r2SCAN+rVV10 gives N,Cl-codoped monoclinic ZrO2 (P21/c) with N on 1.56% and Cl on 1.56% of anion sites (Zr32O62NCl supercell, zero stress) a unit-cell angle β of 99.0 ° and a volume per cation site of 35.22 Å^3.